Calculated properties

[r²SCAN+rVV10//rev-vdW-DF2] HCOOH* on Ru(0001) at an EtCp precoverage of 1.3 nm⁻², 1.59 nm² surface supercell (remark: the same calculation in rev-vdW-DF2 missed its lab check on clean surfaces; the clean surface's cell may differ in width): weakening of adsorption relative to the clean surface (positive if weaker) = 0.10 eV